Calculations on I4/mmm Ca4As2O(101) on Pnma MgB4(001), fit 2 with r2SCAN+rVV10 with HSE06 band edges yield a valence offset (film less substrate) of -1.06 eV and a conduction offset (film less substrate) of 0.122 eV.
Calculations on P63/mmc SrCuAs(11-20) on I4/mmm Sr4As2O(101) with r2SCAN+rVV10 with HSE06 band edges yield a valence offset (film less substrate) of 0.674 eV and a conduction offset (film less substrate) of -0.550 eV.
Calculations on a LiH(100) [Fm$\bar{3}$m]/LiF(100) [Fm$\bar{3}$m] stack with r2SCAN+rVV10 with HSE06 band edges yield a valence offset (film less substrate) of 4.89 eV and a conduction offset (film less substrate) of -3.00 eV.
When the interface of ZnTe with CdSe is measured, the conduction band offset is 1.35 eV (ZnTe's edge is the higher, film). When the interface of ZnTe with CdSe (zincblende) is measured, the valence band offset is 0.64 eV (in size, film, type II alignment, x-ray photoelectron spectroscopy). Calculations on a ZnTe(110) [F$\bar{4}$3m]/CdSe(110) [F$\bar{4}$3m] stack, lattice match 2 with r2SCAN+rVV10 with HSE06 band edges yield a valence offset (film less substrate) of 0.764 eV and a conduction offset (film less substrate) of 1.41 eV.
With r2SCAN+rVV10 with HSE06 band edges, we obtain for an InSb(110) [F$\bar{4}$3m]/CaSc$_{2}$O$_{4}$(001) [Pnma] stack a valence offset (film less substrate) of 2.81 eV and a conduction offset (film less substrate) of -2.30 eV.
Calculations on C2/c Nb2O5(100) on Cmcm MgTi2O5(001) with r2SCAN+rVV10 with HSE06 band edges yield a valence offset (film less substrate) of -0.240 eV and a conduction offset (film less substrate) of -0.583 eV.
With r2SCAN+rVV10 with HSE06 band edges, we obtain for P-43m Cu3NbSe4(100) on Fd-3m Ge(100) a valence offset (film less substrate) of -0.967 eV and a conduction offset (film less substrate) of 0.511 eV.
With r2SCAN+rVV10 with HSE06 band edges, we obtain for an IrP$_{3}$(110) [Im$\bar{3}$]/Si(100) [Fd$\bar{3}$m] stack, lattice match 3 a valence offset (film less substrate) of 0.706 eV and a conduction offset (film less substrate) of 0.285 eV.